DFT results

tetragonal O6 Ru1 Sr2 Zr1 (I4/m, no. 87) ((001)-plane biaxial strain: +1.2%) was studied in r²SCAN, where its net magnetic moment μ equals 0.20 μ_B/atom.
Within HSEsol, rhombohedral ordered GdGa₀.₅Al₀.₅O₃ (R3̄, no. 148) is found to have a net magnetic moment μ of 1.40 μ_B/atom.
Within r²SCAN0, CdCl2-type nickel iodide (remark: not the ground state) is found to have a net magnetic moment μ of 0.67 μ_B/atom.
Within GGA-PBE, rhombohedral cobalt aluminide (CoAl) (R3̄m, no. 166) (uniaxially strained by +1.5% along [112̄0]) is found to have a net magnetic moment μ of 0.32 μ_B/atom.
KCoV2O7 (P2/c) was studied in PBE+U, where its net magnetic moment μ equals 0.00 μ_B/atom.
Within GGA-PBE, tetragonal Fe1 Mn1 Ni6 (P4/mmm, no. 123) ((001)-plane biaxial strain: -3.6%) is found to have a net magnetic moment μ of 1.22 μ_B/atom.
Within PBE+D3(BJ), rhombohedral Br1 I1 Ni1 (R3m, no. 160) ((0001)-plane biaxial strain: +1.5%) is found to have a net magnetic moment μ of 0.00 μ_B/atom.
tetragonal Cu1 O6 W1 Zr1 (P4₂nm, no. 102) was studied in PBE+U, where its net magnetic moment μ equals 0.11 μ_B/atom.
cubic perovskite potassium nickel trifluoride (Pm3̄m, no. 221) was studied in HSE, where its net magnetic moment μ equals 0.00 μ_B/atom.
orthorhombic vanadium monoselenide (VSe) (Cmcm, no. 63) (pressurized to 8 GPa) was studied in GGA-PBE, where its net magnetic moment μ equals 0.00 μ_B/atom.
Within DFT-LDA, tetragonal Mn1 Rb1 Te2 (I4̄m2, no. 119) ((100)-plane biaxial strain: +3%) is found to have a net magnetic moment μ of 1.00 μ_B/atom.
cubic Hg1 Mn1 Si1 (F4̄3m, no. 216) was studied in r²SCAN (remark: not the ground state), where its net magnetic moment μ equals 1.58 μ_B/atom.